{"compound": "monoclinic HfO2(001) hydroxylated to 7.6 bridged OH groups/nm²", "system": "Hf atom (in Cl2Hf; bonded to 2 Cl, and to 3 O of the surface) of the adsorbed product of the step O-H* + O-HfCl3* → (O)2HfCl2* + HCl (earlier: HfCl4 binds at O-H and loses Cl as HCl), adsorbate coverage of 0.95 per nm²", "method": "r2SCAN+rVV10", "remark": "the product may have lower forms", "minimum Hf–Cl bond length [Å]": 2.36, "longest Hf–Cl bond length [Å]": 2.50, "shortest Hf–O bond length to the surface [Å]": 1.97, "max. Hf-O bond length (adsorbate-substrate) [Å]": 2.01, "height above the topmost non-hydrogen atom of the adsorbate-free surface [Å]": 0.9}